At the PBEsol level, Ge₂HfO₈Zr (I-4) (remark: doubtful) shows a directional harmonic mean hole mass ⟨1/mh*⟩⁻¹ of 1.388 m0.